Calculated properties

O interstitial near the amorphous Al2O3/amorphous SiO2 interface (on the a-Al2O3 side, 2.0 Å from interface 1, bonds to Al: 3 at charge +2, 4 at charge -2) was studied in HISS (remark: one site in one model; the glass itself may hold the carrier; includes a wider rearrangement of the stack; the defect moves or rebonds away from this site; not converged with the cell's size; the same calculation in HSE06 missed its lab check), where its +2/+1 CTL referenced to the VBM of amorphous Al2O3 equals 0.09 eV.